We ran PBEsol ΔSCF on r²SCAN geometries on the (Ag_Zn + Hᵢ) complex in zinc-blende ZnS (charge 0, atom: S with 1 H at 1.37 Å and 3 Zn at 2.39 Å, 1.4 Å from the defect) (remark: such values missed their lab check, which had only other elements) and found that its S 2p core-level shift (CLS) referenced to the ideal bulk crystal is 0.85 eV.